{"formula": "Sn3PdBa(100) surface", "sg": "I4mm", "case": "4.9 Å slab", "xc": "vdW-DF-cx", "remark": "doubtful: it includes the strain energy of another functional's geometry", "E_surf [J/m²]": 0.84}
{"formula": "Sn2Pd4YMg(11-20) surface", "sg": "R-3m", "case": "11.5 Å slab", "xc": "PBEsol", "E_surf [J/m²]": 1.07}
{"formula": "Ga2AgAu2Sc(11-20) surface", "sg": "P-3m1", "case": "8.9 Å slab", "xc": "PET-OMAD-S (machine-learned potential)", "E_surf [J/m²]": 1.13}
{"formula": "Cd2SnS2Se", "sg": "P3m1", "case": "(11-20) surface, 7.9 Å film", "xc": "r2SCAN", "E_surf [J/m²]": 0.39}
{"formula": "Al5Ni2Co2Rh(110) surface", "sg": "P4/mmm", "case": "8.1 Å slab", "xc": "PBEsol", "E_surf [J/m²]": 2.08}
{"formula": "Ga2AuPt2(100) surface", "sg": "P4/mbm", "case": "7.4 Å slab", "xc": "PET-MAD-S 1.6 (machine-learned potential)", "E_surf [J/m²]": 1.33}
{"formula": "ordered In0.25Al0.75P0.5As0.5(11-20) surface", "sg": "R3m", "case": "10.0 Å slab", "xc": "MACE-MPA-0+D3(BJ) (machine-learned potential)", "E_surf [J/m²]": 0.87}
{"formula": "Fe4ZrSi2(001) surface", "sg": "P4_2/mnm", "case": "9.2 Å slab", "xc": "PBEsol", "E_surf [J/m²]": 2.92}
{"formula": "ordered W0.75Mo0.25C(11-20) surface", "sg": "P-6m2", "case": "7.2 Å slab", "xc": "HSE06", "remark": "doubtful: it includes the strain energy of another functional's geometry", "E_surf [J/m²]": 4.15}
{"formula": "SnNbTa(100) surface", "sg": "I4mm", "case": "8.8 Å slab", "xc": "HISS+SOC", "remark": "doubtful: it includes the strain energy of another functional's geometry", "E_surf [J/m²]": 2.45}
{"formula": "B2PSb", "sg": "R3m", "case": "(11-20) surface, 5.2 Å film", "xc": "LAK", "remark": "doubtful: it includes the strain energy of another functional's geometry", "E_surf [J/m²]": 1.17}
{"formula": "Zr4Hf2Sc(11-20) surface", "sg": "R-3m", "case": "7.9 Å slab", "xc": "PET-OMAD-S (machine-learned potential)", "E_surf [J/m²]": 1.72}
{"formula": "ZnYMgCa(110) surface", "sg": "P4mm", "case": "10.1 Å slab", "xc": "HSE06", "remark": "doubtful: it includes the strain energy of another functional's geometry", "E_surf [J/m²]": 0.79}
{"formula": "RaPo(001) surface", "sg": "Fm-3m", "case": "14.6 Å slab", "xc": "HSE06", "E_surf [J/m²]": 0.23}
{"formula": "Mg2Sr3(101) surface", "sg": "P4/mmm", "case": "12.3 Å slab", "xc": "PET-OMAD-S (machine-learned potential)", "E_surf [J/m²]": 0.46}
{"formula": "LiAlSe2", "sg": "Pna21", "case": "(010) surface, 16.5 Å film", "xc": "revTPSS", "remark": "doubtful: it includes the strain energy of another functional's geometry", "E_surf [J/m²]": 0.45}